{"formula": "tetragonal Cu2AuMg", "sg": "No. 123", "case": "neutral Au vacancy (V_Au), 32-atom host supercell", "xc": "DFT (LDA)", "near-Fermi-level density of states (DOS, window half-width ≈ 0.4 eV) [states/eV per atom]": 0.293}
{"formula": "tetragonal ZnAu4Sr2Ge3", "sg": "No. 115", "case": "neutral Au vacancy (V_Au) (site 3 of 3), 30-atom host supercell", "xc": "hybrid DFT (HSE06)", "near-Fermi-level density of states (DOS, window half-width ≈ 0.4 eV) [states/eV per atom]": 0.329}
{"formula": "monoclinic ordered SnSi2.5Ge1.5C2", "sg": "No. 8", "case": "P atom occupying a Ge lattice site (P_Ge) (next to 4 Si), 16.7% P substitution", "xc": "hybrid DFT (HSE06)", "near-Fermi-level density of states (DOS, window half-width ≈ 0.4 eV) [states/eV per atom]": 0.113}
{"formula": "orthorhombic Pd3Sr2P3", "sg": "No. 71", "case": "Y atom occupying a Sr lattice site (Y_Sr) (next to 6 P and 8 Pd), on 1 of 8 sublattice sites", "xc": "DFT-PBEsol", "near-Fermi-level density of states (DOS, window half-width ≈ 0.4 eV) [states/eV per atom]": 0.344}
{"formula": "trigonal Al8LaMg3", "sg": "No. 156", "case": "Ge atom occupying an Al lattice site (Ge_Al) (site 1 of 4), 4.17% Ge substitution", "xc": "DFT (r2SCAN)", "near-Fermi-level density of states (DOS, window half-width ≈ 0.4 eV) [states/eV per atom]": 0.394}
{"formula": "trigonal Ga3Ir2Sc3", "sg": "No. 157", "case": "La atom occupying a Sc lattice site (La_Sc), on 1 of 9 sublattice sites", "xc": "OFR2", "near-Fermi-level density of states (DOS, window half-width ≈ 0.4 eV) [states/eV per atom]": 0.519}
{"formula": "ScRh4Ga3", "sg": "Pmmm", "xc": "r²SCAN+SOC", "near-Fermi-level density of states (DOS, window half-width ≈ 0.4 eV) [states/eV per atom]": 0.288}
{"formula": "rhombohedral YCaSeS", "sg": "No. 160", "case": "neutral Ca antisite on the Y site (Ca_Y), 28-atom host supercell", "xc": "r²SCAN+D3(BJ)-ATM+SOC", "near-Fermi-level density of states (DOS, window half-width ≈ 0.4 eV) [states/eV per atom]": 0.326}
{"formula": "hexagonal Sn2Zn3Pt2", "sg": "No. 194", "xc": "optB88-vdW", "near-Fermi-level density of states (DOS, window half-width ≈ 0.4 eV) [states/eV per atom]": 0.275}
{"formula": "Ni3Fe2Cu3", "sg": "Cmmm", "xc": "DFT (r2SCAN)", "near-Fermi-level density of states (DOS, window half-width ≈ 0.4 eV) [states/eV per atom]": 0.708, "spin polarization near E_F [%]": -59.58, "Hill shear modulus [GPa]": 67.16, "VRH Young's modulus [GPa]": 179.5, "highest zone-center phonon frequency of the computed cell [cm-1]": 282.8, "maximum site-projected spin moment [μB]": 3.164}
{"formula": "rhombohedral BiCaBa2O6", "sg": "No. 148", "case": "neutral O vacancy (V_O), 30-atom host supercell", "xc": "DFT (r2SCAN)", "near-Fermi-level density of states (DOS, window half-width ≈ 0.4 eV) [states/eV per atom]": 0.619}
{"formula": "monoclinic V2NbHfO8", "sg": "No. 8", "case": "Sc atom occupying a vanadium lattice site (Sc_V) (6-fold site), on 1 of 6 sublattice sites", "xc": "r²SCAN+rVV10", "near-Fermi-level density of states (DOS, window half-width ≈ 0.4 eV) [states/eV per atom]": 0.060, "spin polarization near E_F [%]": 98.61, "net spin magnetization integrated over the cell [μB]": 7, "maximum site-projected spin moment [μB]": 1.276}